Crystal  Symmetry  System  Method  Remark  Result
Heusler MnCo2Ge  -  10 GPa  AM05  without LO-TO splitting  highest zone-center phonon 299 cm⁻¹
PdAu7  Fm-3m  -  DFT-r2SCAN  -  formation energy -0.05 eV per atom